DFT results

## La2PdAl6 (space group P-3m1, no. 164), (10-10) slab, slab thickness = 21.0 Å
hybrid DFT (HSE06) results
remark: doubtful: it includes the strain energy of another functional's geometry
specific surface energy: 0.99 J/m^2

## Ag2Al (space group C2/c), (100) surface, 14.2 Å film
BEEF-vdW results
remark: doubtful: it includes the strain energy of another functional's geometry
specific surface energy: 0.94 J/m^2

## Y4AlSe2 (space group Cmcm), (110) surface, 7.6 Å film
optPBE-vdW results
remark: doubtful: it includes the strain energy of another functional's geometry
specific surface energy: 1.10 J/m^2

## NiCu6 (space group C2/m, no. 12), (001) slab, slab thickness = 7.5 Å
MEAM (force field) results
specific surface energy: 1.44 J/m^2

## NaCd2InS4 (space group I-42m), (100) surface, 6.0 Å film
DFT-LDA results
remark: doubtful: it includes the strain energy of another functional's geometry
specific surface energy: 0.65 J/m^2

## Co2Pt2Ni3 (space group I4/mmm, no. 139), (001) slab, slab thickness = 12.2 Å
PET-OMat-S (machine-learned potential) results
specific surface energy: 1.69 J/m^2

## MgHgZn2Te4 (space group P3m1), (11-20) surface, 6.6 Å film
hybrid DFT (HSE06) results
specific surface energy: 0.22 J/m^2

## alpha-sodium tetrathioantimonate, (001) slab, slab thickness = 10.8 Å
r2SCAN+D3(BJ)-ATM results
specific surface energy: 0.38 J/m^2

## LaYAgCu (space group F-43m), (110) surface, 12.7 Å film
r2SCAN+SOC results
specific surface energy: 0.94 J/m^2

## RbGdTe4 (space group P4/nbm), (100) surface, 10.1 Å film
SevenNet-0 (machine-learned potential) results
specific surface energy: 0.30 J/m^2

## ZrCd3 (space group Pm-3m, no. 221), (111) slab, slab thickness = 7.5 Å
TM results
remark: doubtful: it includes the strain energy of another functional's geometry
specific surface energy: 1.45 J/m^2

## TaCo (space group Cmcm, no. 63), (110) slab, slab thickness = 4.2 Å
EAM (force field) results
specific surface energy: 2.11 J/m^2

## ScTiCu4Al2 (space group I41/amd, no. 141), (110) slab, slab thickness = 8.6 Å
DFT (r2SCAN) results
specific surface energy: 1.82 J/m^2

## SrScPd2Al (space group I-4m2, no. 119), (100) slab, slab thickness = 8.5 Å
hybrid DFT (HSE06) results
remark: doubtful: it includes the strain energy of another functional's geometry
specific surface energy: 1.02 J/m^2

## AuZn (space group P213, no. 198), (001) slab, slab thickness = 10.0 Å
hybrid DFT (HSE06) results
remark: doubtful: it includes the strain energy of another functional's geometry
specific surface energy: 0.87 J/m^2

## Ti4VGe3 (space group I4/mcm, no. 140), (101) slab, slab thickness = 4.4 Å
HSE12s results
remark: doubtful: it includes the strain energy of another functional's geometry
specific surface energy: 2.06 J/m^2

## Ru3RhAl4 (space group I4/mmm, no. 139), (100) slab, slab thickness = 4.2 Å
DFT (r2SCAN) results
specific surface energy: 2.56 J/m^2

## CaTaIr (space group P4/nmm, no. 129), (101) slab, slab thickness = 15.0 Å
PET-OMAD-S (machine-learned potential) results
specific surface energy: 1.53 J/m^2

## BaAgSi (space group P213), (001) surface, 10.2 Å film
DFT (PBEsol) results
specific surface energy: 0.83 J/m^2

## Zr2Sn (space group Pnma, no. 62), (001) slab, slab thickness = 18.2 Å
r2SCAN+SOC results
remark: doubtful: it includes the strain energy of another functional's geometry
specific surface energy: 1.77 J/m^2

## Hf4GaSnN2 (space group P-6m2), (11-20) surface, 8.0 Å film
r2SCAN+SOC results
remark: doubtful: it includes the strain energy of another functional's geometry
specific surface energy: 1.74 J/m^2

## AlSnS2 (space group R-3m, no. 166), (11-20) slab, slab thickness = 3.5 Å
SCAN+rVV10 results
remark: doubtful: it includes the strain energy of another functional's geometry
specific surface energy: 0.38 J/m^2

## HgSbAs (space group P3m1, no. 156), (11-20) slab, slab thickness = 9.9 Å
DFT (PBEsol) results
specific surface energy: 0.41 J/m^2

## BaAu6Ge (space group R-3m, no. 166), (11-20) slab, slab thickness = 10.2 Å
DFT (r2SCAN) results
specific surface energy: 0.79 J/m^2

## ZrCuGa (space group P-6m2), (11-20) surface, 6.2 Å film
hybrid DFT (HSE06) results
remark: doubtful: it includes the strain energy of another functional's geometry
specific surface energy: 1.92 J/m^2

## Sc3P (space group Pnma), (010) surface, 4.1 Å film
hybrid DFT (HSE06) results
remark: doubtful: it includes the strain energy of another functional's geometry
specific surface energy: 1.59 J/m^2

## TiAl2 (space group Pmmn, no. 59), (010) slab, slab thickness = 9.4 Å
WC results
remark: doubtful: it includes the strain energy of another functional's geometry
specific surface energy: 1.63 J/m^2

## HfAgGe2 (space group P4/nmm), (100) surface, 3.8 Å film
hybrid DFT (HSE06) results
remark: doubtful: it includes the strain energy of another functional's geometry
specific surface energy: 1.34 J/m^2

## Ru3Ir2NiAl2 (space group P4/mmm, no. 123), (110) slab, slab thickness = 5.8 Å
DFT (r2SCAN) results
specific surface energy: 2.75 J/m^2

## SrRuSb2 (space group P4/nmm), (100) surface, 8.7 Å film
DFT (PBEsol) results
specific surface energy: 0.95 J/m^2

## Ir2Ni3 (space group R-3m, no. 166), (10-11) slab, slab thickness = 6.8 Å
PET-OMat-S (machine-learned potential) results
specific surface energy: 2.39 J/m^2

## Y4AsTe3 (space group I4/mmm, no. 139), (100) slab, slab thickness = 9.0 Å
DFT (PBEsol) results
specific surface energy: 0.49 J/m^2